Simulation summary

CrTaO4 [#14] | r2SCAN+U | magnitude of the Ta quadrupole coupling constant 1828 MHz | highest Ta NQR frequency 392 MHz
Hf6CuIn2 [#189] | r2SCAN meta-GGA | magnitude of the In quadrupole coupling constant 321 MHz | highest In NQR frequency 53.5 MHz
KMnPO4·H2O [#31] | r2SCAN+U | magnitude of the Mn quadrupole coupling constant 11.3 MHz | highest Mn NQR frequency 3.38 MHz | Vzz(H) 3.65 ×10²¹ V/m² | electric field gradient asymmetry η at the hydrogen nucleus 0.08 | magnitude of the H quadrupole coupling constant 0.252 MHz | highest H NQR frequency 0.194 MHz
CaLaNi4In2 [Pmm2] | r2SCAN meta-GGA | magnitude of the La quadrupole coupling constant 21.8 MHz | highest La NQR frequency 4.21 MHz